Crystal	Symmetry	Case	Method	Density of electronic states g(E) within roughly 0.4 eV on either side of the Fermi level [states/eV per atom]
InPd₂RhSn₂Y₃	Cm, monoclinic	-	HSE06	0.406
Al₄Mo₉Nb₃	P-4m2, tetragonal	neutral Mo-on-Al antisite (next to 10 Mo and 2 Nb), 32-atom simulation cell	PBEsol	0.537
CuRu₆Ta₅	Immm, orthorhombic	neutral Ru-site vacancy (14-fold site), 24-atom simulation cell	r2SCAN	0.414
CaPd₆Y	P4/mmm, tetragonal	-	SCAN+rVV10	0.716